RPBE on r2SCAN+rVV10 geometries predicts that isolated K atom on defective free-standing ML GaS (one V_S, upper face) (remark: not checked against measurements; may not be converged) has a penetration barrier from above, relative to the landing site of 3.26 eV and a bottom-to-top penetration barrier (Eb) from the as-landed adsorbed state of 3.35 eV.
DFT-r2SCAN predicts that oxygen interstitial defect in amorphous In-Ga-Zn oxide of metal composition In:Ga:Zn = 2:1:1 (charge 0, as a peroxide ion, with O bonded to Ga at 2.05 Å, In at 2.49 Å, In at 2.60 Å, and O bonded to In at 2.15 Å, In at 2.21 Å) (remark: a learned potential made the glass) has a length of the O-O bond of 1.501 Å, a highest harmonic LVM wavenumber of the defect in a rigid host of 852 cm⁻¹ and an average net Bader charge on that O of -0.72 e.
r2SCAN+rVV10 gives the etch step *GaCl2 + HF(g) → *GaCl2-F + H (on 1 N) (HF splitting its H-F bond) on GaN(0001), with three Cl for every four top Ga atoms (simulation cell with a 1.05 nm² cross-section parallel to the surface) (remark: not checked against measurements; a barrierless path may exist; a higher saddle may lie on the way; the polar slab has an unscreened field; the saddle covers only a later part of the step) an activation energy from the adsorbed state of 1.46 eV, an energy of the TS referenced to the separated reactants of 0.94 eV and a largest cumulative energy rise between any state and a later one on the reaction pathway of 1.46 eV.
HISS + transition-state theory with a kT/h prefactor predicts that an undercoordinated Si atom with three C neighbours near the interface of 4H-SiC/SiO2 on the polar faces of the 4H-SiC (0.8 Å into the 4H-SiC from interface 1, the Si face, (0001), of 4H-SiC against SiO2, total charge 0, reaction: Si-Cl + H2O → Si-OH + HCl) (remark: one path at one site in one model; an end point may not be fully relaxed; not checked against measurements) has an order of magnitude, log10(k/s⁻¹), of the forward rate with zero-point vibrational energy correction at 125 °C of -9.1, an order of magnitude, log10(k/s⁻¹), of the forward rate with zero-point vibrational energy correction at 400 °C of 0.1, a log10 of the backward rate constant in s⁻¹, including ZPE correction, at 125 °C of -14.3 and a log10 of the backward rate constant in s⁻¹, including ZPE correction, at 400 °C of -3.0.
HSE06 (relaxed in HSE06) + transition-state theory with r2SCAN prefactors predicts that H_i defect in amorphous In-Ga oxide, cation ratio In:Ga = 1:1 (model 3 (180 atoms/cell)) (remark: a learned potential made the glass; the activation energy is too high, to judge by measurements) has an Ea(D) of the defect (q = +1, 100–400 °C) of 1.43 eV and a base-10 logarithm of the diffusivity prefactor D0 in cm²/s in the +1 charge state, 100–400 °C of -0.6.
DFT-r2SCAN gives Mn at the fcc Cu Σ13 (320)[001] symmetric tilt boundary (on a Cu site at a distance of 2.7 Å from the grain boundary plane, 1 solute atom per 0.69 nm² of boundary) (remark: this method missed its lab check) a segregation energy from substitutional solution in bulk copper (negative when the solute is bound) of -0.06 eV.
r2SCAN+rVV10 gives GaI3 bound to hydroxylated α-Al2O3(0001), areal density of bridging OH 15.3/nm² (molecular adsorption, coverage 0.73 nm⁻²) a net QTAIM charge of the adsorbate of -0.03 e and a vacuum-level change caused by the adsorbate of 1.12 eV.
RPBE predicts that N solute at the (10-13)[1-210] symmetrical tilt grain boundary in hcp Ru (A = 0.67 nm² per solute) (remark: only its sign in r2SCAN was checked against measurements) has a Rice-Wang ΔW_sep per solute, most favorable free-surface site on either side of the fracture (< 0 embrittling) of -1.41 eV.
transition-state theory on rev-vdW-DF2//r2SCAN+rVV10 predicts that the reaction [C2H5O]* + Ru(EtCp)2 → EtCp* + [C2H5O]Ru(EtCp) (Ru(EtCp)2 = bis(ethylcyclopentadienyl)ruthenium) at a full inhibitor layer of ethanol (bound by EtOH → C2H5O* + ½ H2; 6.7 per nm²), less one molecule per cell, on bare TiN(100) surface (1.78 nm² supercell, gas pressure 10 Pa) (remark: not checked against measurements; a lower path may exist; from a constrained structure, not a true saddle; with estimated vibrations) has a log10 of the reactive uptake coefficient at 250 °C of -58.8.
r2SCAN+rVV10 predicts that the reaction Si-Si + H2 → Si-H + H-Si of one molecule with one Si-Si bond in silicon (amorphous, hydrogenated, 10 at.% H, cell formula H12Si108) (for a typical Si–Si bond of 2.33 Å, with 4 Si neighbors on the attacked atom and 4 on the leaving atom, whose other bonds make angles of 89°, 111° and 134° with this bond) (remark: this method missed its lab check on reaction energies; a learned potential made the glass; some cells of the glass have a lower form) has a ΔGr (T = 25 °C, pi = 1 bar for every gas) of 1.38 eV, a ΔGr (T = 400 °C, pi = 1 bar for every gas) of 1.86 eV and a ΔGr (T = 900 °C, pi = 1 bar for every gas) of 2.49 eV.
transition-state theory on PBE0-D3(BJ) predicts that the gas-phase reaction InH2(NEt2) → InH3 + EtN=CHMe (remark: not checked against measurements) has a log10 of the high-pressure-limit rate constant in s⁻¹ at 200 °C of -0.7, a log10 of the high-pressure-limit rate constant in s⁻¹ at 300 °C of 1.7 and a log10 of the high-pressure-limit rate constant in s⁻¹ at 400 °C of 3.4.
rev-vdW-DF2//r2SCAN+rVV10 gives an inhibitor layer of (dimethylamino)trimethylsilane (bound by SiMe3(NMe2) + H* → SiC3H9* + C2H7N) on hydroxylated hexagonal La2O3(0001) (10.0 OH/nm²) (cell footprint 1.20 nm²) (remark: r2SCAN+rVV10 missed its lab check on layers' densities and losses; the slab has a lower form; this layer may not form) a reaction energy per added molecule from 0 to 0.8 per nm² of -1.00 eV, a reaction energy per added molecule from 0.8 to 1.7 per nm² of -1.01 eV, a reaction energy per added molecule from 1.7 to 2.5 per nm² of -1.07 eV and a reaction energy per added molecule from 2.5 to 3.3 per nm² of 0.18 eV.
r2SCAN+rVV10//rev-vdW-DF2 gives the decomposition Al(CH3)I* → Al(CH3)* + I* over Al-terminated γ-TiAl(110) (remark: this method puts whole depositions too far uphill; the slab's lower magnetic state isn't used) a surface reaction energy ΔE, each adsorbate in its own cell of 0.00 eV.
DFT-HSE06 predicts that F on O's site in alpha-quartz SiO2 in P3221 (net spin 0 μB at charge +1 and 1 μB at charge 0) (remark: one charge is never the lowest (negative U); one vibration describes it poorly; from an extrapolated curve; such barriers missed their lab check, and real ones can be far lower) has a height of the crossing point above the initial-state minimum in the configuration coordinate diagram, electron capture at q = +1 of 0.35 eV, a Marcus barrier for conduction-band electron capture by the +1 charge state of 0.09 eV and a Marcus hole-capture barrier, q = 0 of 0.29 eV.
HSE06 (relaxed in HSE06) predicts that interstitial O2 in an amorphous In–Ga–Zn oxide with atomic ratio In:Ga:Zn = 5:1:3 (site bordering a void, geometry at charge 0: spin-triplet O2, both O atoms without metal bonds) (remark: a learned potential made the glass; not checked against measurements, and a related check on crystals missed; one site in one model) has a correlation energy U of 0.41 eV.
DFT-PBEsol predicts that Zr on C's site in 4H-SiC in P63mc (4H polytype, quasi-cubic (k) C site, charge +1, 1 unpaired electron, Zr relaxed off the site) (remark: from a small supercell, whose images affect the defect strongly) has an on-site force constant of Zr along the softest direction of 16.3 eV/Å², an on-site force constant of Zr along the intermediate principal axis of 19.7 eV/Å² and an on-site force constant of Zr along the stiffest direction of 37.0 eV/Å².
r2SCAN ΔSCF gives a Ti atom (bonded to 1 O at 2.00 Å and 5 N at 2.08 to 2.28 Å; in the electrode's outer plane) in a stack of amorphous SiO2 capacitor with TiN(001) electrodes and 1.7 excess O atoms per nm² (remark: atoms' shifts narrowly missed their lab check; one small model of the interface) a Fermi-level-referenced Ti 2p3/2 binding energy (calibrated with one measured line) of 455.88 eV and a Ti 2p chemical shift from the mean binding energy in the electrode interior of 0.79 eV.
DD-RSH-CAM gives Zn on Ta's site in ferroelectric LiTaO3 in R3c (remark: this charge state isn't settled) a Zn–O nearest-neighbour bond length for charge +3 of 1.86 Å, a displacement of Zn from the lattice site in charge state +3 of 1.80 Å, a Zn–O nearest-neighbour bond length for charge +2 of 1.84 Å, a displacement of Zn from the lattice site in charge state +2 of 1.04 Å, a Zn–O nearest-neighbour bond length for charge 0 of 1.90 Å and a displacement of Zn from the lattice site in charge state 0 of 0.57 Å.
DFT-r2SCAN gives an O atom (bonded to 3 In and 1 Ga; 2.65 Å from the defect) at an O vacancy holding one H (charge -1; as H on metal; the missing O was bonded to 1 In, 1 Ga and 1 Zn; nearest metals Zn at 1.6 Å, In at 2.0 Å, Ga at 2.5 Å, Zn at 3.1 Å and Zn at 3.5 Å) in amorphous InGaZnO4 (cooled at 270 K/ps) (remark: not checked against measurements; a learned potential made the glass; it may ionize in a larger cell; metals trap two of the electrons, and in HSE06 such forms are almost never as stable as charge +1; includes a lasting rearrangement of the glass; without the cell's charged background, about 0.2 eV higher per unit of positive charge; with the core hole its sign may differ) an initial-state O 1s binding energy relative to the average for oxygen in the defect-free film of 0.54 eV and an initial-state ΔBE(O 1s) vs. the same atom without the defect of 0.22 eV.
PBEsol on HSE06 geometries gives Zn on Si's site next to interstitial H in diamond cubic Si in Fd-3m (charge 0, spin 1/2, about C1 symmetry, nucleus: Zn with 1 H at 1.75 Å and 3 Si at 2.33 to 2.39 Å, part of the defect, 2.39 Å from the atom with the most spin) (remark: probably depends on the cell's size; the isotropic part lacks core polarization) an isotropic hyperfine coupling constant of ⁶⁷Zn of -5.68 MHz and a Zn-67 anisotropic HFCC A_dip (A∥ = A_iso + 2A_dip) of 6.88 MHz.
HSE06 + a hydrogenic model with r2SCAN's band mass gives interstitial Mg in bixbyite In2O3 in Ia-3 (remark: a lower state may be missing; the host's gap may be too narrow; this method missed its lab check) an ε(2+/+) − Ev of 2.51 eV, an Ec − ε(2+/+) of 0.10 eV, an ε(+/0) − Ev of 2.58 eV and an Ec − ε(+/0) of 0.03 eV.
ωB97M-V/C-PCM//B3LYP-D4 predicts that the aqueous reaction HCl + [Si(OH)3(OIn(OH)3)]⁻ → Si(OH)4 + [InCl(OH)3]⁻ (1 mol dm⁻³ in pure water, undissociated forms, no explicit solvent) (remark: checked against only a few measurements) has a free energy of reaction ΔGr (T = 25 °C) of -75.6 kJ mol⁻¹.
RPBE//r2SCAN+rVV10 predicts that a β-phase Si3N4(0001) surface carrying 6.0 fluorine atoms and 6.0 NH groups per nm² on which 0.7 nitrogen atoms per nm² have then been exchanged for 3 F apiece (simulation cell with a 1.50 nm² cross-section parallel to the surface) (remark: a rebuilt layer, which a real surface needn't reach) has a shift of the vacuum level from the unmodified surface, relative to the potential deep in the slab of 0.21 eV.
harmonic transition-state theory on optB88-vdW//rev-vdW-DF2 gives the reaction SiH2CH3* → CH3* + SiH2* on Si-terminated IrSi(011) (axes b < a < c) (remark: the same calculation in rev-vdW-DF2 missed its lab check on barriers) a log10 of the forward rate constant in s⁻¹ at 200 °C of 3.1, a log10 of the forward rate constant in s⁻¹ at 300 °C of 4.8, a log10 of the forward rate constant in s⁻¹ at 400 °C of 6.0 and a log10 of the reverse rate constant in s⁻¹ at 300 °C, per site at unit coverages of 2.1.